Simulation summary

At the transition-state theory on r2SCAN+rVV10 (no better than guessing on published processes) level, the initial uptake of MoCl5 after the inhibitor trimethoxy(phenyl)silane (100 Pa; a layer with a one-molecule gap in each cell wherever it stays) on bare Mo(110) versus amorphous Si3N4 with 4.3 NH2 and 4.3 NH per nm² (precursor at 10 Pa) (remark: this method missed its lab check on sticking probabilities; first steps on ideal surfaces, not a film's selectivity; one patch of a glass that a learned potential made; the slab has a lower form; this approach missed its lab check on selectivity; uptake on Mo(110) may be too high; uptake on Si3N4 may be too high) shows a log10(R_Mo(110)/R_Si₃N₄) for uptake at 250 °C of 0.0, a log10(R_Mo(110)/R_Si₃N₄) for uptake at 400 °C of 0.1 and a log10(R_Mo(110)/R_Si₃N₄) for uptake at 550 °C of 0.5.